Calculated properties

compound  symmetry  functional  result  experimental value
hexagonal Ca1 Mg1 Si1  P$\bar{6}$2m, hexagonal  r2SCAN  mean Bader basin volume (Ca) 14.7 Å³; mean Bader basin volume (Mg) 8.0 Å³; mean Bader basin volume (Si) 45.3 Å³  -
tetragonal ordered Ba$_{0.5}$Ca$_{0.5}$ZrO$_{3}$  P4/mmm, tetragonal  HSE06  calculated least direct gap 5.17 eV; calculated band gap with spin-orbit coupling 4.75 eV  -
tetragonal Cu1 Mo1 Pd6  P4/mmm, tetragonal  r2SCAN  permittivity at 633 nm (ε1) -17; permittivity at 633 nm (ε2) 42  -
cubic Cl6 Fr2 Ir1  Fm$\bar{3}$m, cubic  HSE06  sizes of the largest moments within atomic spheres (Ir) 0.61 μB  -
monoclinic S2 Se2 Te3 Y4  C2/m, monoclinic  r2SCAN+rVV10  elastic constant (C11) 99.6 GPa; elastic constant (C12) 38.6 GPa; elastic constant (C13) 35.7 GPa; elastic constant (C22) 85.4 GPa; elastic constant (C23) 32.0 GPa; elastic constant (C33) 83.8 GPa  -
C6H7NO2S  Pc  r2SCAN+rVV10 shifted to the HSE06 gap  refractive index at long wavelengths 1.76; electronic permittivity 3.09; refractive index at 589 nm 1.80; birefringence at long wavelengths 0.187; birefringence at 589 nm 0.213; Abbe number 26  -
Sr4Pd3Au  Pmm2  r2SCAN  elastic constant (C11) 63.0 GPa; elastic constant (C12) 34.3 GPa; elastic constant (C13) 26.8 GPa; elastic constant (C22) 66.5 GPa; elastic constant (C23) 36.2 GPa; elastic constant (C33) 65.6 GPa  -
monoclinic Ru5 Si3  Cm, monoclinic  r2SCAN  states at the Fermi level 0.57 per eV per atom  -
ScIrZn4  F-43m  r2SCAN  mean Bader charge (Sc) 1.61 e; mean Bader charge (Ir) -1.37 e; mean Bader charge (Zn) -0.06 e  -
tetragonal Ir1 Rb1 Rh1 Sb2  I$\bar{4}$m2, tetragonal  r2SCAN+rVV10  mean Bader charge (Rb) 0.75 e; mean Bader charge (Rh) -0.40 e; mean Bader charge (Ir) -0.74 e; mean Bader charge (Sb) 0.19 e  -
monoclinic Cs1 F7 Rh2  C2/c, monoclinic  r2SCAN shifted to the HSE06 gap  refractive index at 589 nm (at 44° from c) 1.81; refractive index at 589 nm (at 17° from a) 1.82; refractive index at 589 nm (along b) 1.83  -
TlGdSe2  R-3m  r2SCAN+rVV10  shear modulus 25.7 GPa; Young's modulus 64.8 GPa; Poisson ratio 0.26; density 7.42 g/cm³; hydrostatic bulk modulus 44.8 GPa; universal anisotropy index 0.85  TlGdSe2 (monoclinic): density 7.13 g/cm³ (X-ray)